* calcium- and titanium-codoped wurtzite Al0.67Sc0.33N, with 8.33% and 8.33% of cation sites occupied, respectively, fully relaxed, single Al24Sc16Ti4Ca4N48 SQS: r2SCAN+rVV10 effective coordination number of Ca 4.1, mean bond length of Ca 2.277 Å, effective coordination number of N 3.6, mean bond length of N 1.966 Å